Computed values

We ran rev-vdW-DF2 on the surface reaction NiCl2_ad → NiCl_ad + Cl_ad on Si-terminated NiSi2(111) in the presence of 15.6 coadsorbed Ni per nm² (surface cell area 1.15 nm²) and found that its Ni-Cl distance in the transition state (breaking bond) is 2.61 Å, its magnitude of the transition state's imaginary frequency (rigid slab) is 58 cm-1, its net Bader charge on the adsorbate in the transition state is -0.76 e and its zero-point correction to the forward barrier is -0.01 eV.